Compound & Symmetry & Case & Functional & Result \\
\hline
Ni3Pd & I4/mmm, no. 139 & - & hybrid DFT (HSE06) & B0 146 GPa \\
O6PbRuTe & P312, no. 149 & +2% (0001) biaxial strain & HISS & net magnetization 0.22 μ_B/atom \\